According to r2SCAN+rVV10, a neutral vacant Si site (Va_Si) in β-strontium disilicide in I41/amd, tetragonal (30-atom cell) has a DOS near EF (about ±0.4 eV) of 0.318 states/eV per atom.
At the DFT (PBEsol) level, Zn4Te3S in P-43m shows a mixing enthalpy with respect to F-43m ZnTe and F-43m ZnS of 42.20 meV per atom.
At the PET-OMAD-S (machine-learned potential) level, a (001)-oriented indium bismuthide surface in P4/nmm, tetragonal (9.7 Å film) shows a specific surface energy of 0.23 J m-2.
According to DFT (PBEsol), a (10-10)-oriented W2Mo surface in P-3m1, trigonal (7.7 Å film) has a DOS near EF (about ±0.2 eV) of 0.884 states/eV per atom.
According to DFT-LDA, Mn3ZnF8 in P2/m, monoclinic has a volume of 12.1 Å^3/atom.
At the DFT (PBEsol) level, a (10-11)-oriented Ba2P surface in R-3m, rhombohedral (15.6 Å film) shows a ⟨dNN⟩ of 3.090 Å, a z_max − z_min of the slab's atomic positions of 13.21 Å and a shortest interatomic contact of 3.018 Å.
At the r2SCAN meta-GGA level, ordered Sc0.8Al0.2N in C2/m, monoclinic shows a calculated bandgap of 0.63 eV.
At the DFT (PBE) level, a Cl-for-O substitution (Cl_O) (next to 3 Ru) in Ru3IrO8 in R-3, rhombohedral (1 in 16) shows a DOS near EF (about ±0.4 eV) of 0.548 states/eV per atom.